Calculated properties

Task: estimate the harmonic transition-state theory on optB88-vdW//rev-vdW-DF2 result for the reaction CH3C(C)CH3* + O* → CH3C(C)CH2* + OH* on Ru(0001) (remark: the same calculation in rev-vdW-DF2 missed its lab check on barriers).
Answer: log10 of the forward rate constant in s⁻¹ (200 °C, per site at unit coverages) -0.1, log10 of the forward rate constant in s⁻¹ (300 °C, per site at unit coverages) 2.2, log10 of the forward rate constant in s⁻¹ (400 °C, per site at unit coverages) 3.8 and log10 of the backward rate constant in s⁻¹ (300 °C, per site at unit coverages) 6.9

Task: estimate the harmonic transition-state theory on r2SCAN+rVV10//rev-vdW-DF2 result for the reaction AlH(acac)* → Al(acac)* + H* on Mo(110) (acac: acetylacetonate) (remark: the same calculation in rev-vdW-DF2 missed its lab check on barriers; no saddle, as the path falls straight to the products).
Answer: log10 of the forward rate constant in s⁻¹ (200 °C) 11.9, log10 of the forward rate constant in s⁻¹ (300 °C) 12.0, log10 of the forward rate constant in s⁻¹ (400 °C) 12.2 and log10 of the backward rate constant in s⁻¹ (300 °C, per site at unit coverages) 9.4

Q: What does harmonic transition-state theory on RPBE//rev-vdW-DF2 give for the reaction HCl* → Cl* + H* on Si-terminated CoSi2(111) precovered with 2.0 Co(Cp) per nm² (1.49 nm² cell) (remark: the barrier may be too low, as DFT didn't follow the whole path)?
A: The log10 of the forward rate constant in s⁻¹ (200 °C) is 12.7, the log10 of the forward rate constant in s⁻¹ (300 °C) is 12.8, the log10 of the forward rate constant in s⁻¹ (400 °C) is 12.9 and the log10 of the backward rate constant in s⁻¹ (300 °C, per site at unit coverages) is 5.8.

Q: What does harmonic transition-state theory on RPBE//rev-vdW-DF2 give for C4* (star) → CCC* + C* on Ir(211) (star-C4: three bare carbon atoms around a fourth) (remark: the surface itself rearranges)?
A: The log10 of the forward rate constant in s⁻¹ (200 °C) is 4.5, the log10 of the forward rate constant in s⁻¹ (300 °C) is 6.1 and the log10 of the forward rate constant in s⁻¹ (400 °C) is 7.3.

Q: What does harmonic transition-state theory on optB88-vdW//rev-vdW-DF2 give for scission of surface-bound Rh(CH3)F5 into surface-bound RhF5 and CH3 on Rh(111) (remark: the same calculation in rev-vdW-DF2 missed its lab check on barriers; a much lower path may exist)?
A: The log10 of the forward rate constant in s⁻¹ (200 °C) is -1.8, the log10 of the forward rate constant in s⁻¹ (300 °C) is 0.6, the log10 of the forward rate constant in s⁻¹ (400 °C) is 2.2 and the log10 of the backward rate constant in s⁻¹ (300 °C, per site at unit coverages) is -2.6.

Q: What does harmonic transition-state theory on optB88-vdW//rev-vdW-DF2 give for CH3CH2CH3(a) → CH3CH2CH2(a) + H(a) on the Si-terminated (112) face of the tetragonal polymorph of MoSi2 (remark: the same calculation in rev-vdW-DF2 missed its lab check on barriers)?
A: The log10 of the forward rate constant in s⁻¹ (200 °C) is -3.0, the log10 of the forward rate constant in s⁻¹ (300 °C) is -0.4, the log10 of the forward rate constant in s⁻¹ (400 °C) is 1.4, the log10 of the backward rate constant in s⁻¹ (300 °C, per site at unit coverages) is -6.1 and the log10 of the reaction probability per collision from the gas (300 °C) is -12.3.